amorphous Ga-Zn oxide (Ga:Zn = 5:1), O atom (bonded to 3 Ga; 2.89 Å from the defect) at an O vacancy (charge +2; the missing O was bonded to 3 Ga; nearest metals Ga at 1.6 Å, Ga at 2.2 Å, Ga at 2.6 Å, Ga at 3.3 Å and Ga at 3.4 Å) by DFT-r2SCAN (remark: not checked against measurements; a learned potential made the glass; includes a lasting rearrangement of the glass; without the cell's charged background, about 0.2 eV higher per unit of positive charge; with the core hole its sign may differ) => initial-state ΔBE(O 1s) vs. the O mean in the defect-free film 0.29 eV, ΔEB(O 1s, initial state) with respect to the same site in the defect-free cell 0.01 eV
non-crystalline In–Ga–Zn oxide with [In]:[Ga]:[Zn] = 2:3:1, O atom (bonded to 2 Ga; 3.94 Å from the defect) at interstitial H (charge +1; as a hydroxyl; nearest metals Zn at 2.3 Å, Zn at 2.4 Å, Ga at 2.4 Å, Ga at 2.5 Å and In at 3.0 Å) by DFT-r2SCAN (remark: not checked against measurements; a learned potential made the glass; without the cell's charged background, about 0.2 eV higher per unit of positive charge; with the core hole its sign may differ) => initial-state ΔBE(O 1s) vs. the O mean in the defect-free film 0.06 eV, ΔEB(O 1s, initial state) with respect to the same site in the defect-free cell 0.01 eV
amorphous oxide of Ga and Zn in the atomic ratio 1:2, O atom (bonded to 4 Zn; 3.53 Å from the defect) at an O vacancy (charge 0; the missing O was bonded to 1 Ga and 2 Zn; nearest metals Zn at 1.3 Å, Ga at 1.6 Å, Zn at 2.2 Å, Zn at 3.4 Å and Ga at 3.4 Å) by DFT-r2SCAN (remark: not checked against measurements; a learned potential made the glass; with the core hole its sign may differ) => initial-state ΔBE(O 1s) vs. the O mean in the defect-free film 0.02 eV, ΔEB(O 1s, initial state) with respect to the same site in the defect-free cell 0.03 eV
amorphous oxide of In and Zn in the atomic ratio 2:1, O atom (bonded to 3 In; 2.74 Å from the defect) at interstitial H (charge +1; as a hydroxyl; nearest metals In at 2.6 Å, In at 2.6 Å, In at 2.6 Å, In at 2.7 Å and Zn at 2.8 Å) by DFT-r2SCAN (remark: not checked against measurements; a learned potential made the glass; includes a lasting rearrangement of the glass; without the cell's charged background, about 0.2 eV higher per unit of positive charge; with the core hole its sign may differ) => initial-state ΔBE(O 1s) vs. the O mean in the defect-free film -0.12 eV, ΔEB(O 1s, initial state) with respect to the same site in the defect-free cell -0.24 eV
amorphous oxide of In and Ga in the atomic ratio 1:5, O atom (bonded to 1 In and 2 Ga; 3.01 Å from the defect) (the higher in shift of 2 such) at interstitial H (charge -1; as H on metal; nearest metals Ga at 1.5 Å, In at 2.5 Å, Ga at 2.8 Å, Ga at 2.9 Å and Ga at 3.2 Å) by DFT-r2SCAN (remark: not checked against measurements; a learned potential made the glass; usually not the lowest form at this charge; without the cell's charged background, about 0.2 eV higher per unit of positive charge; with the core hole its sign may differ) => initial-state ΔBE(O 1s) vs. the O mean in the defect-free film -0.02 eV, ΔEB(O 1s, initial state) with respect to the same site in the defect-free cell 0.10 eV
non-crystalline In–Ga–Zn oxide with [In]:[Ga]:[Zn] = 3:2:1, O atom (bonded to 2 Ga and 1 Zn; 3.80 Å from the defect) at interstitial H (charge -1; as H on metal; nearest metals In at 1.8 Å, In at 1.9 Å, In at 2.7 Å, In at 3.0 Å and Zn at 3.2 Å) by DFT-r2SCAN (remark: not checked against measurements; a learned potential made the glass; usually not the lowest form at this charge; without the cell's charged background, about 0.2 eV higher per unit of positive charge; with the core hole its sign may differ) => initial-state ΔBE(O 1s) vs. the O mean in the defect-free film 0.31 eV, ΔEB(O 1s, initial state) with respect to the same site in the defect-free cell -0.15 eV
non-crystalline In–Ga–Zn oxide with [In]:[Ga]:[Zn] = 1:4:1, O atom (neighbours Ga at 1.79 Å (which has 4 O), In at 2.09 Å (5 O), In at 2.14 Å (4 O); 2.48 Å from the defect) at interstitial H (charge -1; as H on metal; nearest metals In at 1.9 Å, In at 2.1 Å, Ga at 2.8 Å, In at 3.0 Å and Ga at 3.0 Å) by DFT-r2SCAN (remark: not checked against measurements; a learned potential made the glass; usually not the lowest form at this charge; without the cell's charged background, about 0.2 eV higher per unit of positive charge; with the core hole its sign may differ) => initial-state ΔBE(O 1s) vs. the O mean in the defect-free film -0.61 eV, ΔEB(O 1s, initial state) with respect to the same site in the defect-free cell -0.81 eV
underdense amorphous InGaZnO4 of density 4.75 g/cm³, O atom (bonded to 1 In and 2 Ga; 3.43 Å from the defect) at two interstitial H from a split H2 (charge 0; as one H on metal and a hydroxyl; the metals nearest to either H are Zn at 1.9 Å, In at 1.9 Å, Ga at 2.4 Å, In at 2.5 Å and Zn at 3.2 Å) by DFT-r2SCAN (remark: not checked against measurements; a learned potential made the glass; with the core hole its sign may differ) => initial-state ΔBE(O 1s) vs. the O mean in the defect-free film 0.28 eV, ΔEB(O 1s, initial state) with respect to the same site in the defect-free cell -0.07 eV
non-crystalline In–Ga–Zn oxide with [In]:[Ga]:[Zn] = 4:1:1, O atom (bonded to 2 In, 1 Ga and 1 Zn; 2.79 Å from the defect) at interstitial H (charge -1; as H on metal; nearest metals In at 1.8 Å, Zn at 2.0 Å, In at 2.6 Å, Ga at 3.0 Å and Ga at 3.2 Å) by DFT-r2SCAN (remark: not checked against measurements; a learned potential made the glass; usually not the lowest form at this charge; without the cell's charged background, about 0.2 eV higher per unit of positive charge; with the core hole its sign may differ) => initial-state ΔBE(O 1s) vs. the O mean in the defect-free film 0.72 eV, ΔEB(O 1s, initial state) with respect to the same site in the defect-free cell -0.04 eV
non-crystalline In–Ga–Zn oxide with [In]:[Ga]:[Zn] = 1:2:1, O atom (bonded to 2 Ga and 1 Zn; to 1 In, 2 Ga and 1 Zn without the defect; 2.82 Å from the defect) at an O vacancy holding one H (charge +1; as H on metal; the missing O was bonded to 1 In and 2 Ga; nearest metals Ga at 1.8 Å, Ga at 2.2 Å, In at 3.3 Å, In at 3.4 Å and Ga at 3.5 Å) by DFT-r2SCAN (remark: not checked against measurements; a learned potential made the glass; without the cell's charged background, about 0.2 eV higher per unit of positive charge; with the core hole its sign may differ) => initial-state ΔBE(O 1s) vs. the O mean in the defect-free film 0.10 eV, ΔEB(O 1s, initial state) with respect to the same site in the defect-free cell -0.04 eV
non-crystalline In–Ga–Zn oxide with [In]:[Ga]:[Zn] = 10:1:1, O atom (bonded to 3 In; 3.86 Å from the defect) at interstitial H (charge -1; as a hydroxyl; nearest metals Ga at 2.5 Å, In at 2.7 Å, In at 2.9 Å, In at 2.9 Å and In at 2.9 Å) by DFT-r2SCAN (remark: not checked against measurements; a learned potential made the glass; metals trap two of the electrons, and in HSE06 such forms are almost never as stable as charge +1; without the cell's charged background, about 0.2 eV higher per unit of positive charge; with the core hole its sign may differ) => initial-state ΔBE(O 1s) vs. the O mean in the defect-free film -0.54 eV, ΔEB(O 1s, initial state) with respect to the same site in the defect-free cell 0.23 eV
amorphous oxide of Ga and Zn in the atomic ratio 2:1, O atom (bonded to 3 Ga; 3.80 Å from the defect) at interstitial H (charge -1; as a hydroxyl; nearest metals Zn at 2.3 Å, Ga at 2.4 Å, Zn at 2.9 Å, Ga at 2.9 Å and Ga at 3.1 Å) by DFT-r2SCAN (remark: not checked against measurements; a learned potential made the glass; metals trap two of the electrons; includes a lasting rearrangement of the glass; without the cell's charged background, about 0.2 eV higher per unit of positive charge; with the core hole its sign may differ) => initial-state ΔBE(O 1s) vs. the O mean in the defect-free film 0.46 eV, ΔEB(O 1s, initial state) with respect to the same site in the defect-free cell -0.46 eV